We ran rev-vdW-DF2 on the band of the antisymmetric Si-O stretch of OH bonded to Si (mixed with the bend of OH bonded to Si; one mode per cell) at the reacting site after the step O-H* + SiMe3Cl → O-SiMe3* + HCl on a-SiO2 with 4.1 surface OH sites per nm² (A_cell = 1.5 nm²) (remark: not checked against measurements; one small patch, and a learned potential made the glass; the product may have lower forms) and found that its IIR per cell (E ⊥ surface) is 8.7 km/mol.
We ran r2SCAN+rVV10 on the reaction CBr4(g) → CBr3* + Br* (dissociative adsorption; CBr3 goes to the In atom and Br to the As atom) at two bonded surface atoms (bare In and bare As) on InAs(110) clean surface (lateral cell area of 1.57 nm²) (remark: other bonds change too; the saddle may be that of another motion) and found that its zero-point-energy correction to Ea (intermediate as reference) is -0.01 eV and its ΔE_ZPE of the TS with respect to the separated reactants is -0.02 eV.